DFT results

crystal; space group; method; density ρ [g/cm³]; formation energy ΔEcp relative to the most competing phases [meV atom⁻¹]; atomization energy per atom [eV per atom]
ZnMgLi2P2; I-42d; r2SCAN+rVV10; 2.76; 17; 3.06